DFT results

| Crystal | Space group | System | Method | Remark | Static k value |
|---|---|---|---|---|---|
| B3 BeS | - | - | GGA-PBEsol | - | 7 |
| ScLiK$_{2}$I$_{2}$Br$_{4}$ | I4/m | - | GGA-PBEsol | - | 12 |
| ZrAg$_{2}$Cs$_{2}$S$_{3}$Se | P1 | - | r²SCAN | - | 8 |
| PbRhTiLi | F$\bar{4}$3m | - | r²SCAN | - | 35 |
| Pb$_{2}$Ag$_{2}$BrCl$_{5}$ | Cm | - | r²SCAN | - | 13 |
| BaCu2TiS3Se | P1 | - | r²SCAN | doubtful | 12 |
| MgB$_{2}$C$_{2}$ | Pnnm | sheared by +5.4% between the [010] and [001] axes | r2SCAN+D3(BJ)-ATM | - | 12 |
| thortveitite (Sc$_{2}$Si$_{2}$O$_{7}$) | - | - | GGA-PBEsol | - | 10 |
| RaSe$_{2}$ | C2/c | - | GGA-PBEsol | doubtful | 13 |
| ZnAgPO$_{4}$ | I$\bar{4}$ | +1.6% biaxial strain parallel to (001), zero out-of-plane strain | GGA-PBEsol | - | 7 |
| Si$_{2}$CN$_{4}$ | Aea2 | (001) biaxial strain, ε = -0.5% | r2SCAN+D4 | - | 6 |
| Al2STe2 | Imm2 | - | GGA-PBEsol | - | 10 |
| AlGaS$_{3}$ | Cc | +1.5% [001] uniaxial strain | GGA-PBEsol | - | 10 |
| ScLaNa$_{2}$SeS$_{3}$ | Pm | (010) biaxial strain, ε = +2% | GGA-PBEsol | - | 20 |
| ordered In$_{0.2}$Ga$_{0.8}$As | I$\bar{4}$m2 | - | r²SCAN | doubtful | 14 |
| MgZnCd2Te3Se | Cm | - | r²SCAN | doubtful | 10 |